First-principles data

Compound, Space group, System, Method, Greatest distance moved by any host atom [angstrom]
Na3AuS2, R-3c, "neutral H interstitial, 24-atom cell", DFT-PBEsol, 0.185
SnGe2Sb2Te6, Cm, "neutral Sb interstitial, 33-atom cell", rVV10, 0.556
Al2PAs, "R3m, no. 160", "As_i^{×} defect, 52-atom cell", DFT (LDA), 1.063
HfSiC2, "P6_3mc, no. 186", "H_i^{×} defect, under +0.8% of biaxial strain in the (0001) plane (on the ordered crystal's own axes), 32-atom cell", DFT-PBEsol, 0.837
BN, P-6m2, "neutral B interstitial, under -3% of biaxial strain in the (0001) plane, 36-atom cell", rev-vdW-DF2, 0.791
Fe2Co3Ni3, "P-4m2, no. 115", "O_i^{×} defect, 32-atom cell", DFT (LDA), 0.164
YSc3AlN5, "R3m, no. 160", "N_i^{×} defect, 30-atom cell", DFT-r2SCAN, 0.656
GeSi3O8, "C2, no. 5", "Si_i^{×} defect, 24-atom cell", DFT-PBEsol, 1.899
In3AlN4, "R3m, no. 160", "V_In^{×} defect (site 1 of 3), 32-atom cell", DFT-PBE, 0.287
Si-II, -, "H_i^{×} defect, 32-atom cell", DFT-PBEsol, 0.424
SrRuO3, "Cmcm, no. 63", "V_O^{×} defect (5-fold site), 30-atom cell", DFT (LDA), 0.117
IrNi3Si4, "Pm, no. 6", "Ir_i^{×} defect, 32-atom cell", DFT-PBE, 0.449
GeSi7, Amm2, "neutral H interstitial, 32-atom cell", DFT-PBEsol, 0.454
TaNbN2, "P-6m2, no. 187", "B_i^{×} defect, 36-atom cell", DFT-PBEsol, 0.076
CoAl2, P-3m1, "neutral H interstitial, 27-atom cell", DFT-PBE, 0.038
rock-salt RbCl, -, "Rb_i^{×} defect, 32-atom cell", DFT-PBEsol, 0.540